1. Ir (space group Fm-3m), free-standing 1.78 nm thick (111) film, 8 atomic layers, with 7.8 H atoms/nm² adsorbed in an ordered layer on the top face, 300 K, current along [10-1], by projection on atomic spheres: r2SCAN meta-GGA relative contribution of atomic layer 6 from the top to the ballistic conductance 11.7 %, relative contribution of atomic layer 7 from the top to the ballistic conductance 14.0 %, relative contribution of atomic layer 8 from the top to the ballistic conductance 16.1 %
2. zirconium boride ZrB₂ (space group P6/mmm), AlB₂-type, (101̄0)[1̄21̄0] shear, other stress components relaxed: RPBE shear stress (true) at 18.4% applied shear strain 35.1 GPa, shear stress (true) at 19.1% applied shear strain 35.2 GPa, shear stress (true) at 19.7% applied shear strain 35.2 GPa, shear stress (true) at 20.4% applied shear strain 34.5 GPa, shear stress (true) at 21% applied shear strain 33.7 GPa